formula  symmetry  theory  remark  total energy with respect to the Pca21 structure [meV per atom]
anatase HfO2  I41/amd  LAK  doubtful: it includes the strain energy of another functional's geometry  -25.24